DFT results

formula	space group	system	functional	result
Mg2Cd3S4Se	Imm2	+1.5% biaxial strain in the (001) plane	BLYP	atomic volume 27.3 Å3/atom
CGeSn4	No. 8	-	PBEsol	density of states N(E) averaged over approximately E_F ± 0.2 eV 0.148 states/eV per atom